Computed values

formula & symmetry & functional & result \\
\hline
Li$_4$Ba$_6$Sr$_6$Ag$_2$Sc$_6$Hf$_3$O$_{24}$Te$_6$ & F222 & DFT-HSE06 & calculated band gap with SOC 2.82 eV \\
Tl$_2$Sr$_{11}$Zn$_{23}$O$_{36}$ & P1 & DFT-HSE06 & calculated band gap with SOC 2.19 eV; density 6.30 g/cm^3 \\
K$_3$AgMg$_4$(AsO$_4$)$_2$(PO$_4$)$_2$·4H$_2$O & P1 & DFT-HSE06 & calculated band gap with SOC 4.75 eV \\
Y$_{11}$AgNb$_3$IO$_{28}$ & P2 & DFT-HSE06 & calculated band gap with SOC 2.95 eV; density 5.48 g/cm^3; E$_{hull}$ (compound itself excluded from the hull) 32 meV per atom \\
Mg$_7$Be$_{16}$Sb$_2$Te$_{23}$ & P1 & HSEsol & calculated band gap with SOC 1.11 eV; density 4.75 g/cm^3; E$_{hull}$ (compound itself excluded from the hull) 103 meV per atom \\
AgAu$_2$Sc$_6$Ga$_3$O$_{15}$ & Cm & DFT-HSE06 & calculated band gap with SOC 3.02 eV \\
Li$_3$Ba$_5$Ag$_2$Te$_5$F$_5$ & P$\bar{4}$ & DFT-HSE06 & calculated band gap with SOC 2.80 eV; density 5.51 g/cm^3; E$_{hull}$ (compound itself excluded from the hull) 27 meV per atom \\
Li$_4$TaSb$_{11}$O$_{32}$ & Fmmm & DFT-HSE06 & calculated band gap with SOC 2.69 eV; density 6.40 g/cm^3; E$_{hull}$ (compound itself excluded from the hull) 35 meV per atom \\
AuRh$_{15}$(BO$_3$)$_{16}$ & P$\bar{1}$ & B3LYP & calculated band gap with SOC 2.01 eV; density 5.98 g/cm^3; E$_{hull}$ (compound itself excluded from the hull) 28 meV per atom \\
Ga20Sn4TeO40 & C2/m & r2SCANh & calculated band gap with SOC 2.29 eV; density 5.83 g/cm^3; E$_{hull}$ (compound itself excluded from the hull) 36 meV per atom \\
Cu$_7$InAl$_6$O$_{14}$ & R$\bar{3}$ & DFT-HSE06 & calculated band gap with SOC 3.20 eV \\
Cu$_4$Mg$_3$MoO$_8$ & R$\bar{3}$m & DFT-HSE06 & calculated band gap with SOC 1.12 eV; density 4.91 g/cm^3; E$_{hull}$ (compound itself excluded from the hull) 82 meV per atom \\
YAl$_{15}$N$_{16}$ & P$\bar{4}$2m & DFT-HSE06 & calculated band gap with SOC 3.90 eV \\
Cu$_3$Hg$_3$Be$_3$Al$_2$BTe$_{12}$ & I$\bar{4}$ & DFT-HSE06 & calculated band gap with SOC 1.03 eV \\
Li$_7$AgCo$_8$C$_{32}$O$_{32}$ & Cm & DFT-HSE06 & calculated band gap with SOC 3.87 eV \\
LiBiF6 & P-1 & HSE06+D3 & calculated band gap with SOC 4.12 eV; density 5.35 g/cm^3; E$_{hull}$ (compound itself excluded from the hull) 46 meV per atom \\
Gd$_{16}$Si$_8$O$_{39}$ & P1 & DFT-HSE06 & calculated band gap with SOC 4.10 eV \\
Mg16TcAs7N24 & Pm & r2SCANh & calculated band gap with SOC 1.70 eV; density 3.89 g/cm^3; E$_{hull}$ (compound itself excluded from the hull) 16 meV per atom \\
Li$_7$MgScHf$_6$N$_{12}$ & C2 & DFT-HSE06 & calculated band gap with SOC 2.21 eV \\
Li$_8$Sr$_3$Ca$_3$CuP$_3$N$_{12}$ & P2$_1$ & DFT-HSE06 & calculated band gap with SOC 3.29 eV; density 3.46 g/cm^3; E$_{hull}$ (compound itself excluded from the hull) 28 meV per atom \\
AgIn$_8$Al$_7$O$_{24}$ & P$\bar{6}$m2 & HSEsol & calculated band gap with SOC 2.11 eV; density 6.13 g/cm^3; E$_{hull}$ (compound itself excluded from the hull) 72 meV per atom \\
Mg$_{11}$InSe$_8$S$_4$ & P1 & HSEsol & calculated band gap with SOC 1.10 eV; density 3.16 g/cm^3; E$_{hull}$ (compound itself excluded from the hull) 86 meV per atom \\
Li$_{10}$Mg$_4$MoN$_8$ & I$\bar{4}$m2 & HSEsol & calculated band gap with SOC 3.03 eV; density 2.66 g/cm^3; E$_{hull}$ (compound itself excluded from the hull) 83 meV per atom \\
Zn$_{15}$PdTe$_{15}$ & Pmn2$_1$ & r2SCANh & calculated band gap with SOC 1.57 eV; density 5.74 g/cm^3; E$_{hull}$ (compound itself excluded from the hull) 36 meV per atom \\